DFT results

Q: What does B2GP-PLYP-D3(BJ)//ωB97X-D3(BJ) give for the gas-phase dissociative ionization e⁻ + NbF4(NEtMe) → NbF4⁺ + NEtMe + 2 e⁻ (remark: not checked against measurements)?
A: The thermochemical threshold E$_{th}$(0 K) is 11.40 eV.